DFT results

Task: estimate the r2SCAN+rVV10 result for the (21-30) surface of ScTi in P-6m2.
Answer: specific surface energy 1.61 J m-2

Q: What does r²SCAN give for the (112) surface of Ti4ON in I41md?
A: The specific surface energy is 2.31 J m-2.

Q: What does r²SCAN give for the (321) surface of Fe3CoAl4 in I4/mmm?
A: The specific surface energy is 2.23 J m-2.

Task: estimate the r²SCAN result for an A15-type V₃Ge(211) slab.
Answer: specific surface energy 2.23 J m-2